DFT results

* Rh4Al3 in R-3: r2SCAN E_f -0.95 eV/atom
* IrY4Ge3 in Pmm2: r2SCAN theoretical density 7.04 g/cc, E_hull (compound itself excluded from the hull) 62 meV/atom, atomisation energy per atom 5.35 eV/atom, DOS(E_F) 0.62 per eV per atom
* PdSe6Br2 in P-1: DD-r2SCANH with spin-orbit coupling bandgap difference (lowest direct − fundamental, DD-r2SCANH) 0.00 eV
* CaSm2BeO5 in P212121: HSE06 E_f -3.28 eV/atom
* CrMgK2F6 in P4/mmm: r2SCAN+U calculated minimum direct energy gap 1.85 eV
* IrMnTe in F-43m: r2SCAN average volume per atom 19.5 Å^3/atom
* NaTi2O4 in P1: r2SCAN+U net magnetization 0.14 μ_B/atom
* Co3Sc2F15 in P2/m: r2SCAN+U energy of antiparallel relative to parallel spins with identical cell and atomic positions -108.0 meV per magnetic atom, Δ(E_AFM − E_FM) per +1% volumetric strain 1.98 meV per magnetic atom, relative volume excess of the ferromagnetic state over the antiparallel spin state 0.46 %, ferromagnetic moment size normalised to that in the antiparallel configuration 1.01
* AgTlCs2F6 in Fm-3m: r2SCAN+rVV10 E_f -2.36 eV/atom
* NiHf2As2 in P6_3/mmc: r2SCAN theoretical density 11.05 g/cc, E_hull (compound itself excluded from the hull) -2 meV/atom, atomisation energy per atom 5.59 eV/atom, DOS(E_F) 0.13 per eV per atom
* Ir3Ta2Hf3 in Cmcm: r2SCAN net magnetization 0.00 μ_B/atom
* barium manganate in I4_1/a: r2SCAN+U highest magnetic moment on any atom 0.84 μ_B, saturation magnetisation μ_0M_s 0.13 T, abs((N_↑ − N_↓)/(N_↑ + N_↓)) at E_F 100 %, magnetic energy difference ΔE = E_other − E_FM (lowest-energy other order) 1 meV per magnetic atom
* CoF3 in Imma: r2SCAN+rVV10 net magnetization 0.00 μ_B/atom
* ThLaPS3 in P2_1/m: HSE06 calculated bandgap 0.71 eV
* TaRe2P2 in P63/mmc: PBE net magnetization 0.00 μ_B/atom
* Sc7Cl12 in R3: r2SCAN calculated minimum direct energy gap 0.64 eV
* Zr4Sb2H in I4mm: r2SCAN E_f -0.75 eV/atom
* Lu2NbO6H in Cc: r2SCAN calculated bandgap 3.41 eV
* SrLiN in P4_2/mmc: r2SCAN r2SCAN electronic dielectric constant 5.84
* CrRuBr6 in P-62m: r2SCAN+U+rVV10 E_f -0.68 eV/atom
* CrV2O3 in P4/mmm, no spin: PBE compression modulus 264 GPa
* VTmTeO6 in P-42_1m: r2SCAN+rVV10 E_f -2.54 eV/atom
* CsCuCl3 in P6122: r2SCAN+rVV10 current spin polarization along the optimal direction 0.0 %, largest altermagnetic splitting between spin-up and spin-down bands 0.00 eV, average altermagnetic spin splitting 0.000 eV, altermagnetic (AM) stabilisation energy ΔE = min(E_non-AM) − min(E_AM) -8.1 meV per magnetic atom
* GaMoB in Pmma: r2SCAN average volume per atom 12.9 Å^3/atom